Simulation summary

schafarzikite-type NiSb2O4, (110)-oriented surface, O termination above Sb and O, from the bulk band edges by DFT-HSE06 => E_vac − E_VBM 7.01 eV
AgBSe2 (space group P-1), (-111)-oriented surface, Ag termination above Se, from the bulk band edges by r2SCAN+rVV10 => E_vac − E_VBM 5.38 eV
γ-Li3PO4, (210)-oriented surface, Li termination above O and Li, from the bulk band edges by DFT-r2SCAN => E_vac − E_VBM 6.29 eV
Ba5V5O14 (space group P-3m1), (01-11) surface, ending in Ba over Ba and O, from the bulk band edges by DFT-r2SCAN => E_vac − E_VBM 2.03 eV
Ho2Cu(SO4)2(TeO3)2 (space group P-1), (010)-oriented surface, O termination above O and Te, from the bulk band edges by DFT-r2SCAN (remark: 4f levels left out) => E_vac − E_VBM 6.86 eV
Cs(NH3)OH (space group P2_1/c), (010)-oriented surface, H termination above N, from the bulk band edges by r2SCAN+rVV10 => E_vac − E_VBM 4.90 eV
Ca2GeO4 (space group Pnma), (100) surface, ending in Ca over 2 O, from the bulk band edges by DFT-HSE06 => E_vac − E_VBM 5.64 eV
KVP2S7 (space group C2), (021)-oriented surface, S termination above S and P, from the bulk band edges by DFT-r2SCAN => E_vac − E_VBM 5.44 eV
SrSe2F10 (space group C2/c), (111)-oriented surface, F termination above a half layer of F, F (out of SeF2), a half layer of F, a half layer of F, SeF (out of SeF2), a half layer of F, Se and Sr, from the bulk band edges by DFT-HSE06 => E_vac − E_VBM 10.16 eV
Ba3Al10GeO20 (space group C2/m), (100)-oriented surface, 2 O termination above Ba, from the bulk band edges by DFT-HSE06 => E_vac − E_VBM 6.56 eV
NiTi2O5 (space group Cmcm), (110)-oriented surface, 2 O termination above O, from the bulk band edges by DFT-HSE06 => E_vac − E_VBM 7.09 eV
Te (space group R-3), (02-21)-oriented surface, Te termination above Te, from the bulk band edges by DFT-HSE06 => E_vac − E_VBM 5.19 eV; vs measured: Te (P3121): ionisation energy = 4.9 eV (sum of gap and electron affinity)